HSE06 run on ordered GeTe0.75Se0.25, 2D sheet finished: computed energy gap = 1.29 eV